Simulation summary

Formula, Space group, Functional, Density [g/cm³], Energy above competing phases [meV/atom]
NaPrP2S6, P21/c, DFT-r2SCAN, 3.04, -30